DFT results

With PBEsol, we obtain for FeRh4ZnPb2 (P4/mmm) a net spin moment of 0.49 μ_B/atom.
With r2SCAN+SOC, we obtain for Y8SbB18 (C2/m) (close pair) a density of states within about 0.4 eV of the Fermi energy of 0.242 states/eV per atom.
Calculations on TiNbSi2As2 (P4mm, No. 99) with r2SCAN yield a cell length a of 3.482 Å and a c of 7.882 Å.
With r2SCAN, we obtain for a (110) film of Ca5ZnIn4 (~8 Å thick) a work function Φ of 3.46 eV.
Calculations on Zr substituting for Ta in TaW3 (P4/mmm) (1 in 8) with HISS yield a density of states within about 0.4 eV of the Fermi energy of 0.346 states/eV per atom.
With r2SCAN, we obtain for a (100)-oriented ordered Hf0.5Ti0.5TaGe surface (I4mm, No. 107) (5.7 Å thick layer) a surface energy γ of 2.40 J m-2.
Calculations on a sheet of Sn2HfSiO6 (R3, No. 146) (thickness of 4 layers) with optB88-vdW (remark: doubtful) yield an electron affinity χ of 2.42 eV.
Calculations on a (110)-oriented Zr4MnRh3 surface (P4/mmm, No. 123) (6.8 Å thick layer) with r2SCAN (remark: doubtful) yield a density of states within about 0.2 eV of the Fermi energy of 0.719 states/eV per atom.
Calculations on Mg substituting for Ti in Ti3Al (P63/mmc) (1 in 18) with TM yield a ΔE_sub of 0.89 eV.
Calculations on Bi substituting for Sb in La3Au3Sb4 (I-43d) (1 in 16) with PET-OMAD-S (machine-learned potential) yield a ΔE_sub of 0.35 eV.
With vdW-DF-C09, we obtain for a (001)-oriented Ti4VN4 surface (I4/m, No. 87) (8.4 Å thick layer) (remark: doubtful: it includes the strain energy of another functional's geometry) a surface energy γ of 2.11 J m-2.
Calculations on Hf3TaFe4 (P4/mmm, No. 123) with TM yield a density of states within about 0.4 eV of the Fermi energy of 0.573 states/eV per atom, an electron spin polarization in an energy window around E_F of 50.55 % and a maximum local spin moment of 0.810 μB.
With r2SCAN+SOC, we obtain for W substituting for V in ZrVRh6 (P4/mmm) (1 in 4) a ΔE_sub of 0.38 eV.
Calculations on a (100)-oriented ordered In0.2Al0.8Sb surface (I-4, No. 82) (14.8 Å thick layer) with HISS+SOC yield a VBM depth below vacuum of 5.05 eV.
With LDA, we obtain for TlAlPo2 (I4/mcm, No. 140) (remark: doubtful: the gap is so narrow that the bands may be inverted) an electron band mass of 0.26 m₀.
With LDA, we obtain for AgHg2AlTe4 (I-42m, No. 121) an average volume per atom of 30.9 Å3/atom.